Computed values

ZrTi2Ga5 (space group I4/mmm, tetragonal) by r2SCAN+rVV10 (remark: metallic, and in good metals electrons carry most of the heat) => Debye mean of the sound speeds 3.76 km/s, highest sound speed in any direction 5.91 km/s, lowest sound speed in any direction 2.96 km/s, acoustic impedance of a polycrystal 39.6 MRayl, least lattice thermal conductivity at 300 K by Cahill's model 0.96 W/(m K)
Ag2InGaS4 (space group I-4, tetragonal) by r2SCAN+rVV10 => shear modulus 16 GPa, Young's modulus 43 GPa
Ca2(Se2O5)(SeO3) (space group P-1, triclinic) by r2SCAN => volume 15 Å³/atom
BaPtSn3 (space group I4mm, tetragonal) by r2SCAN => bulk modulus 68 GPa
Mg3BN3 (magnesium boronitride) (space group P6_3/mmc, hexagonal), Ga_i by r2SCAN, against HSE06's band edges => defect's deepest level, from the nearer band edge 1.03 eV
TlCuHfSe3 (space group Cmcm, orthorhombic) by r2SCAN => shear modulus 24 GPa, Young's modulus 60 GPa
ZrIrSi (space group Pnma, orthorhombic) by r2SCAN+rVV10 => density 10.83 g/cm³, energy above competing phases -119 meV/atom, cohesive energy 7.33 eV/atom, states at Fermi level 0.56 per eV per atom
Hf15TcO32 (space group Cm, monoclinic) by r2SCAN (remark: the magnetic order is undecided) => magnetic moment 0.1 μB/atom
olivine-type Ca2SiSe4, gap: HSE06, wavelength: 589, thickness: 500 by an independent-particle absorption spectrum (r2SCAN, shifted to HSE06's gap) => theoretical height of the onset of absorption above the band gap 0.37 eV, refractive index at 589 nm 2.28, birefringence at 589 nm 0.060
KNbO3 (space group Amm2) by r2SCAN => theoretical band gap 2.5 eV
GeSiSe3 (space group C2/m, monoclinic) by rev-vdW-DF2 => magnetic moment 0.0 μB/atom
baddeleyite-type tantalum oxide nitride by DD-r2SCANH with spin-orbit coupling => theoretical band gap 3.2 eV [measured: band gap 2.5 eV]